Computed values

AlNaAsI (space group #69) by PBE -> static dielectric constant 21
GaInO3 (space group #161) by PBEsol -> static dielectric constant 15
In2ScYN4 (space group #25) by PBE -> static dielectric constant 70
Mg2SSe (space group P-4m2) by PBEsol -> static dielectric constant 7
otavite (CdCO3) (space group R-3c) by PBEsol -> static dielectric constant 10
Mg4AsBr4Cl (space group #174) by PBEsol -> static dielectric constant 11
wurtzite AlP by PBE -> static dielectric constant 11; vs experiment: AlP (zincblende, F-43m): static permittivity = 9.8
Mg4TeSSe2 (space group #121) by PBEsol -> static dielectric constant 7